First-principles data

Task: estimate the ωB97M-V//ωB97X-D3(BJ) result for gaseous CrCp(CO)2(NO) (name: dicarbonyl(cyclopentadienyl)(nitrosyl)chromium) (remark: not checked against measurements; spin-contaminated).
Answer: vertical photodetachment energy of the anion 1.61 eV